Compound & Case & Theory & Remark & Result \\
\hline
Ir(C$_2$H$_4$)(CO)$_3$* → Ir(CO)$_3$* + C$_2$H$_4$* on Al/Ir-terminated IrAl(110) & - & RPBE//rev-vdW-DF2 & the barrier may be too low, as DFT didn't follow the whole path; the barrier may be far too high, as the path may not begin at the reactant's lowest pose & barrier height from the adsorbed reactant to the transition state 0.57 eV \\
the reaction CCCCC* → CCC* + C2* on Rh(211) & - & rev-vdW-DF2 & this method missed its lab check & barrier height from the adsorbed reactant to the transition state 0.93 eV \\
surface reaction SiN(ads) → N(ads) + Si(ads) on Si-terminated C54-phase TiSi$_2$(111) & - & r2SCAN+rVV10//rev-vdW-DF2 & the same calculation in rev-vdW-DF2 missed its lab check & barrier height from the adsorbed reactant to the transition state 0.66 eV \\
reaction Ti(N(CH3)2)2(NH3)Cl* → Ti(N(CH3)2)2(NH2)Cl* + H* on N/Ti-terminated TiN(100) & - & optB88-vdW//rev-vdW-DF2 & the same calculation in rev-vdW-DF2 missed its lab check & barrier height from the adsorbed reactant to the transition state 0.62 eV \\
reaction CH$_2$C(CH$_2$)CCH* → CH$_2$C(CH)CCH* + H* on Ru/Si-terminated CsCl-type RuSi(110) & - & optB88-vdW//rev-vdW-DF2 & the same calculation in rev-vdW-DF2 missed its lab check & barrier height from the adsorbed reactant to the transition state 0.94 eV \\
the reaction cyclo[C(CH2CH3)CH2CH2CH2CH2CH2]* → cyclo[C(CH2CH3)CH2CH2CH2CH2CH]* + H* on Mo(110) & - & optB88-vdW//rev-vdW-DF2 & the same calculation in rev-vdW-DF2 missed its lab check & barrier height from the adsorbed reactant to the transition state 0.21 eV \\
the reaction RuO(dmpd)* → Ru(dmpd)* + O* on Ru(10-15) & dmpd: 2,4-dimethylpentadienyl & r2SCAN+rVV10//rev-vdW-DF2 & the same calculation in rev-vdW-DF2 missed its lab check; the barrier may be too low, as DFT didn't follow the whole path & barrier height from the adsorbed reactant to the transition state 0.41 eV \\
reaction Al(iPr-amd)(C2H5)2* → Al(C2H5)2* + iPr-amd* on Al-terminated θ-CuAl2(001) & iPr-amd: N,N'-diisopropylacetamidinate & RPBE//rev-vdW-DF2 & the saddle has no imaginary mode on a rigid slab; DFT didn't follow the whole path; the reactant is unbound in this method, so this means little & barrier height from the adsorbed reactant to the transition state 0.88 eV \\
dissociation of SiH$_2$OC(CH$_3$)(CHC(CH$_3$)(O))* into acac* and SiH$_2$* on Si-terminated RhSi(011) (MnP structure, b < a < c setting) & acac: acetylacetonate & optB88-vdW//rev-vdW-DF2 & the same calculation in rev-vdW-DF2 missed its lab check & barrier height from the adsorbed reactant to the transition state 1.13 eV \\
the reaction SiH* → H* + Si* on Si-terminated ZrSi2(021) (axes c < a < b) & - & optB88-vdW//rev-vdW-DF2 & the same calculation in rev-vdW-DF2 missed its lab check & barrier height from the adsorbed reactant to the transition state 0.51 eV \\
Ta(NH$_2$)F$_4$* → TaF$_4$* + NH$_2$* on the N-terminated ε-TaN(10$\bar{1}$1) surface & - & optB88-vdW//rev-vdW-DF2 & the same calculation in rev-vdW-DF2 missed its lab check; an earlier saddle may be higher & barrier height from the adsorbed reactant to the transition state 0.58 eV \\
the reaction CCCC* → CCC* + C* on Si-terminated NiSi2(111) & - & RPBE//rev-vdW-DF2 & the surface itself rearranges; a much lower path may exist & barrier height from the adsorbed reactant to the transition state 2.13 eV \\
elementary step Ir(CH$_2$CHCH$_2$)(CO)$_2$* + * → Ir(CH$_2$CHCH$_2$)(CO)* + CO* on Ir(211) & - & rev-vdW-DF2 & this method missed its lab check & barrier height from the adsorbed reactant to the transition state 0.04 eV \\
the reaction SiH3SiH2SiH2* → SiH3SiH2* + SiH2* on Si-terminated hexagonal MoSi2(10-11) & - & optB88-vdW//rev-vdW-DF2 & the same calculation in rev-vdW-DF2 missed its lab check; a bond is so stretched that an adsorbate may be little more than its pieces; the saddle has no imaginary mode on a rigid slab; a lower path, on which other bonds change too, may exist; the barrier may be far too high, as the path may not begin at the reactant's lowest pose & barrier height from the adsorbed reactant to the transition state 0.47 eV \\
decomposition of surface-bound CH$_3$C(CH$_2$)CH$_3$ to surface-bound CH$_3$C(CH$_2$)CH$_2$ and hydrogen adatom on Cu(111) & - & optB88-vdW//rev-vdW-DF2 & the same calculation in rev-vdW-DF2 missed its lab check & barrier height from the adsorbed reactant to the transition state 1.19 eV; transition-state energy referenced to the vapour-phase reactant 0.59 eV \\
the reaction Al(N(CH3)2)Cl* → AlCl* + N(CH3)2* on Al/Sc-terminated Al3Sc(111) & - & optB88-vdW//rev-vdW-DF2 & the same calculation in rev-vdW-DF2 missed its lab check & barrier height from the adsorbed reactant to the transition state 0.70 eV \\